## YSi3 in I4/mmm
r2SCAN+rVV10 results
spectral width of the hyperbolic region: 0.00 eV
C* (CIE L*C*h): 1
L* colour parameter: 83
redness (a*): 1
yellowness (b*): 1
smallest principal plasma frequency ħω_p: 3.77 eV

## Rb2SiS3 in C2/m, temperature: 100
DFT (r2SCAN) results
maximum directional lattice thermal conductivity at 100 K from the Boltzmann transport equation with r2SCAN: 2.24 W m⁻¹ K⁻¹
isotopically pure average lattice thermal conductivity at 100 K (r2SCAN, BTE): 1.77 W m⁻¹ K⁻¹
four-phonon scattering rate of heat-carrying phonons normalized to their total rate at 100 K (Boltzmann equation, r2SCAN functional): 10.5 %
thermal-conductivity-weighted median phonon mean free path at 100 K from r2SCAN BTE calculations: 34.2 nm
κ_L along a at 100 K (BTE, r2SCAN): 1.61 W m⁻¹ K⁻¹
BTE-calculated b-direction phonon thermal conductivity κ_ph at 100 K in r2SCAN: 2.24 W m⁻¹ K⁻¹

## Na2PbP2O7 in P-1
HSE06+D3 results
calculated bandgap energy: 5.6 eV

## intermetallic ScPt5Al2 (112) surface in I4/mmm
DFT (r2SCAN) results
remark: perhaps lowered by a distortion
E_surf: 1.9 J/m²